1. tetragonal Ir3Ga2Al (space group P4/mmm, #123), biaxial ε∥ = +0.75%, (001) plane: SevenNet-0 (machine-learned potential) (remark: without LO-TO splitting) highest phonon wavenumber at q = 0 (without LO–TO splitting) 321 cm^-1
2. hexagonal CaAuSb (space group P6_3mc, #186), uniaxial strain ∥ [1-100]: +1.2%: DFT (r2SCAN) (remark: without LO-TO splitting) highest phonon wavenumber at q = 0 (without LO–TO splitting) 211 cm^-1